Simulation summary

formula, case, method, remark, result
Al, substitutional Cr impurity, GGA-PBEsol, it may have changed its form; this method missed its lab check, "strain-induced change in formation energy, (111) biaxial strain of -2% -110 meV"
"polar orthorhombic (Pca21) Hf0.5Zr0.5O2 with Gd on 6.25% of the cation sites, Ce on 3.12% of the cation sites and compensating vacancies on 1.56% of the O sites", "stress-free, one quasi-random Zr15Hf14Gd2CeO63 cell, uniform polarization reversal with oxygen crossing the cation planes, through Pbcm", r2SCAN+rVV10, not checked against measurements, "energy barrier to polarisation reversal, ΔEb 140.0 meV per formula unit; ΔE(reversed − initial), same dopant site occupancy 19.4 meV per formula unit; spontaneous polarization Ps (half the switched charge along c) 67.7 μC/cm²"